Simulation summary

crystal & symmetry & method & remark & result \\
\hline
Sn2BiLiTe4 & C2/m & derived from perturbation theory for the dielectric response (r2SCAN) & - & largest principal refractive index 6.16; mean Born charge of Bi 9.05 e \\
Sc2Ni2Sn & P4/mbm & r2SCAN+rVV10 & - & magnetic moment 0.00 μB/atom \\
HgRbF3 & I4/mcm & r2SCAN & - & magnetic moment 0.00 μB/atom \\
SrGaSiH & P3m1 & r2SCAN+rVV10 with independent particles and r2SCAN+rVV10's gap, where absorption reaches 1 per μm & by direct transitions alone, 0.79 eV above the indirect gap & photon energy at which absorption reaches 1 per μm 1.43 eV \\
RbNaNb2O6 & Amm2 & r2SCAN & - & calculated band gap 2.07 eV \\
InZnSbTe & Pmn21 & r2SCAN+rVV10 & - & volume 31.4 Å³/atom \\
Sb3AsO6 & P-1 & r2SCAN+rVV10 & - & density 5.48 g/cm³; energy above competing phases 15 meV/atom; cohesive energy 4.26 eV/atom \\
Ti2BaO5 & Cmmm & r2SCAN & - & formation energy -3.30 eV/atom \\
MgY2CBr4 & P-3m1 & rev-vdW-DF2 & - & formation energy -1.45 eV/atom \\
SnCuTlS3 & Cmcm & r2SCAN & - & calculated band gap 0.00 eV \\
Zr2I3Cl & Cm & r2SCAN & - & magnetic moment 0.00 μB/atom \\
PaLaN2Se & Amm2 & r2SCAN & - & magnetic moment 0.00 μB/atom \\
TaLaRa2O6 & R-3 & a calculation of effective masses (r2SCAN on HSE06's structure, without spin-orbit coupling) & - & hole mass in the lightest direction 3.01 mₑ; hole mass in the heaviest direction 3.50 mₑ; holes' distance to the next band at their edge 0.24 eV; electrons' least distance to the next band, among the states near their edge 0.42 eV; holes' least distance to the next band, among the states near their edge 0.00 eV \\
rhombohedral KIO3 & R3m & r2SCAN & - & magnetic moment 0.00 μB/atom \\
BeCsI3 & Immm & a fit to the RPA's screening (on r2SCAN's bands) & - & inverse range of the screening 1.16 Å⁻¹ \\
Al2Li & I4/mmm & PBEsol & - & density 2.05 g/cm³; states at Fermi level 0.32 per eV per atom \\